Simulation summary

Compound & Space group & Functional & Result \\
\hline
cubic Fr$_2$LiYbBr$_6$ & Fm$\bar{3}$m & r2SCAN+rVV10 & n(Yb 5d) per atom summed over filled states 2.0; n(Yb 4f) per atom summed over filled states 13.2; Yb 4f-band center vs. VBM (occupied states) -1.67 eV; n(Br 4p) per atom summed over filled states 5.5; Br 4p-band center vs. VBM (occupied states) -1.20 eV \\
monoclinic Mg$_2$Ni$_7$ & C2/m & DFT (r2SCAN) & n(Ni 3d) per atom summed over filled states 8.9; occupied Ni 3d band center relative to the Fermi level -1.99 eV \\
C8H2Br4S2 & C2/c & r2SCAN+rVV10 & n(C 2p) per atom summed over filled states 3.0; n(H 1s) per atom summed over filled states 0.7; H 1s-band center vs. VBM (occupied states) -6.94 eV; n(S 3p) per atom summed over filled states 3.8; S 3p-band center vs. VBM (occupied states) -4.17 eV; n(Br 4p) per atom summed over filled states 5.0 \\
monoclinic C$_{32}$H$_{32}$N$_2$O$_4$Zn & C2 & r2SCAN+rVV10 & n(N 2p) per atom summed over filled states 3.6; N 2p-band center vs. VBM (occupied states) -5.02 eV; n(H 1s) per atom summed over filled states 0.7; H 1s-band center vs. VBM (occupied states) -6.06 eV; n(Zn 3d) per atom summed over filled states 9.9; Zn 3d-band center vs. VBM (occupied states) -5.37 eV \\
tetragonal Sr$_2$Cu$_3$AuSn$_4$ & P$\bar{4}$m2 & DFT (r2SCAN) & n(Cu 3d) per atom summed over filled states 9.8; occupied Cu 3d band center relative to the Fermi level -3.16 eV; n(Au 5d) per atom summed over filled states 9.7; occupied Au 5d band center relative to the Fermi level -5.05 eV; n(Sn 5s) per atom summed over filled states 1.6; occupied Sn 5s band center relative to the Fermi level -7.40 eV \\
triclinic PbAl$_2$(SeO$_3$)$_4$ & P1 & DFT (r2SCAN) & n(Pb 6s) per atom summed over filled states 1.9; Pb 6s-band center vs. VBM (occupied states) -5.33 eV; n(Pb 6p) per atom summed over filled states 0.8; Pb 6p-band center vs. VBM (occupied states) -2.91 eV; n(Al 3p) per atom summed over filled states 0.8; Al 3p-band center vs. VBM (occupied states) -5.11 eV \\
triclinic AgB$_2$S$_4$O$_{16}$ & P$\bar{1}$ & DFT (r2SCAN) & n(O 2p) per atom summed over filled states 4.8; O 2p-band center vs. VBM (occupied states) -3.38 eV \\
triclinic Ni$_4$CuAl & P$\bar{1}$ & DFT (r2SCAN) & n(Ni 3d) per atom summed over filled states 8.9; occupied Ni 3d band center relative to the Fermi level -1.93 eV; n(Cu 3d) per atom summed over filled states 9.7; occupied Cu 3d band center relative to the Fermi level -3.23 eV; n(Al 3p) per atom summed over filled states 2.6; occupied Al 3p band center relative to the Fermi level -4.31 eV \\
tetragonal ScAgSb$_2$ & P4/nmm & DFT (r2SCAN) & n(Sb 5p) per atom summed over filled states 3.7; occupied Sb 5p band center relative to the Fermi level -3.11 eV \\
Ca2MnGaO5 & Ima2 & r2SCAN+U & n(Mn 3d) per atom summed over filled states 4.9; occupied Mn 3d band center relative to the Fermi level -4.07 eV; n(Ga 4s) per atom summed over filled states 0.5; occupied Ga 4s band center relative to the Fermi level -6.93 eV; n(Ga 4p) per atom summed over filled states 0.8; occupied Ga 4p band center relative to the Fermi level -4.67 eV \\
hexagonal ScZrIn & P6$_3$/mmc & DFT (r2SCAN) & n(Sc 3d) per atom summed over filled states 1.8; occupied Sc 3d band center relative to the Fermi level -1.28 eV; n(Zr 4d) per atom summed over filled states 3.1; occupied Zr 4d band center relative to the Fermi level -1.26 eV; n(In 5s) per atom summed over filled states 1.2; occupied In 5s band center relative to the Fermi level -5.87 eV \\
orthorhombic CsCuZnS$_2$ & Cmme & r2SCAN+rVV10 & n(S 3p) per atom summed over filled states 5.2; S 3p-band center vs. VBM (occupied states) -2.84 eV \\
triclinic Ba$_3$(BO$_3$)Br$_3$ & P$\bar{1}$ & r2SCAN+rVV10 & n(Ba 5p) per atom summed over filled states 5.9; Ba 5p-band center vs. VBM (occupied states) -10.94 eV; n(B 2p) per atom summed over filled states 1.1; B 2p-band center vs. VBM (occupied states) -3.68 eV; n(O 2p) per atom summed over filled states 5.2; O 2p-band center vs. VBM (occupied states) -2.10 eV \\
Ba2CaPd4Ge3 & P-4m2 & DFT (r2SCAN) & n(Ba 5p) per atom summed over filled states 6.0; occupied Ba 5p band center relative to the Fermi level -13.51 eV; n(Pd 4d) per atom summed over filled states 9.4; occupied Pd 4d band center relative to the Fermi level -3.19 eV; n(Ge 4s) per atom summed over filled states 1.6; occupied Ge 4s band center relative to the Fermi level -8.47 eV \\
trigonal NaSrScF$_6$ & P$\bar{3}$1c & DFT (r2SCAN) & n(Sc 3d) per atom summed over filled states 1.0; Sc 3d-band center vs. VBM (occupied states) -1.58 eV; n(F 2p) per atom summed over filled states 5.7; F 2p-band center vs. VBM (occupied states) -0.87 eV \\
orthorhombic Mn$_2$Rh$_3$Ir$_3$ & Pmmm & DFT (r2SCAN) & n(Mn 3d) per atom summed over filled states 5.5; occupied Mn 3d band center relative to the Fermi level -2.78 eV; n(Rh 4d) per atom summed over filled states 8.2; occupied Rh 4d band center relative to the Fermi level -2.94 eV; n(Ir 5d) per atom summed over filled states 7.9; occupied Ir 5d band center relative to the Fermi level -3.31 eV \\
orthorhombic RaSiN$_2$ & Cmce & DFT (r2SCAN) & n(Si 3p) per atom summed over filled states 1.2; Si 3p-band center vs. VBM (occupied states) -4.31 eV; n(N 2p) per atom summed over filled states 4.7; N 2p-band center vs. VBM (occupied states) -2.47 eV \\
β-lithium arsenate & - & DFT (r2SCAN) & n(As 4s) per atom summed over filled states 0.5; As 4s-band center vs. VBM (occupied states) -7.39 eV; n(As 4p) per atom summed over filled states 1.2; As 4p-band center vs. VBM (occupied states) -3.91 eV; n(O 2p) per atom summed over filled states 5.1; O 2p-band center vs. VBM (occupied states) -1.60 eV \\
orthorhombic La$_3$Au$_3$Si$_2$ & Cmcm & DFT (r2SCAN) & n(La 5d) per atom summed over filled states 2.1; occupied La 5d band center relative to the Fermi level -2.50 eV; n(La 4f) per atom summed over filled states 0.2; occupied La 4f band center relative to the Fermi level -1.91 eV; n(Au 5d) per atom summed over filled states 9.5; occupied Au 5d band center relative to the Fermi level -5.11 eV \\
monoclinic NiPd$_2$Bi$_4$ & C2/m & DFT (r2SCAN) & n(Bi 6p) per atom summed over filled states 3.2; occupied Bi 6p band center relative to the Fermi level -3.12 eV \\
tetragonal Sr$_2$IrInN & P4/mmm & DFT (r2SCAN) & n(N 2p) per atom summed over filled states 4.2; occupied N 2p band center relative to the Fermi level -5.05 eV \\
InTiNbO6 & P-31c & DFT (r2SCAN) & n(In 5s) per atom summed over filled states 0.5; In 5s-band center vs. VBM (occupied states) -5.00 eV; n(In 5p) per atom summed over filled states 0.6; In 5p-band center vs. VBM (occupied states) -3.53 eV; n(Ti 3d) per atom summed over filled states 1.9; Ti 3d-band center vs. VBM (occupied states) -2.97 eV \\
triclinic BaTaV$_2$O$_8$ & P1 & r2SCAN+U & n(O 2p) per atom summed over filled states 4.9; O 2p-band center vs. VBM (occupied states) -4.62 eV \\
monoclinic C$_{12}$H$_{12}$N$_2$S$_2$ & P2$_1$/c & r2SCAN+rVV10 & n(S 3p) per atom summed over filled states 3.8; S 3p-band center vs. VBM (occupied states) -2.71 eV \\
rhombohedral Li$_3$SmTe$_3$ & R$\bar{3}$ & r2SCAN+rVV10 & n(Sm 5d) per atom summed over filled states 1.9; n(Te 5s) per atom summed over filled states 1.7; Te 5s-band center vs. VBM (occupied states) -10.12 eV; n(Te 5p) per atom summed over filled states 5.0; Te 5p-band center vs. VBM (occupied states) -1.66 eV \\
NbSe2S & P21/m & r2SCAN+rVV10 & n(Nb 4d) per atom summed over filled states 4.0; n(Se 4p) per atom summed over filled states 4.1; occupied Se 4p band center relative to the Fermi level -3.94 eV; n(S 3p) per atom summed over filled states 4.5; occupied S 3p band center relative to the Fermi level -4.32 eV \\
monoclinic Sc$_8$Cu$_2$Ga & C2/m & DFT (r2SCAN) & n(Ga 4p) per atom summed over filled states 2.7; occupied Ga 4p band center relative to the Fermi level -2.23 eV \\
monoclinic Ag$_6$Au$_3$In$_2$ & C2/m & DFT (r2SCAN) & n(In 5p) per atom summed over filled states 2.6; occupied In 5p band center relative to the Fermi level -3.64 eV \\
rhombohedral Cu$_3$Pt$_3$Se$_8$ & R$\bar{3}$m & DFT (r2SCAN) & n(Cu 3d) per atom summed over filled states 9.7; occupied Cu 3d band center relative to the Fermi level -2.40 eV; n(Pt 5d) per atom summed over filled states 8.4; occupied Pt 5d band center relative to the Fermi level -4.23 eV; n(Se 4p) per atom summed over filled states 4.5; occupied Se 4p band center relative to the Fermi level -3.73 eV \\
FeTi3Sn2(PO4)6 & P1 & r2SCAN+U & n(Fe 3d) per atom summed over filled states 6.1; Fe 3d-band center vs. VBM (occupied states) -3.34 eV; n(Ti 3d) per atom summed over filled states 1.9; Ti 3d-band center vs. VBM (occupied states) -6.08 eV; n(Sn 5s) per atom summed over filled states 1.8; Sn 5s-band center vs. VBM (occupied states) -4.76 eV \\
TiTaAl6 & P4/mmm & DFT (r2SCAN) & n(Ti 3d) per atom summed over filled states 3.2; occupied Ti 3d band center relative to the Fermi level -1.49 eV; n(Ta 5d) per atom summed over filled states 4.5; occupied Ta 5d band center relative to the Fermi level -2.34 eV; n(Al 3p) per atom summed over filled states 2.2; occupied Al 3p band center relative to the Fermi level -3.83 eV \\
Sc6AtO12 & R-3 & DFT (r2SCAN) & n(Sc 3d) per atom summed over filled states 1.2; Sc 3d-band center vs. VBM (occupied states) -3.26 eV; n(At 6p) per atom summed over filled states 1.7; At 6p-band center vs. VBM (occupied states) -6.41 eV; n(O 2p) per atom summed over filled states 5.0; O 2p-band center vs. VBM (occupied states) -2.86 eV \\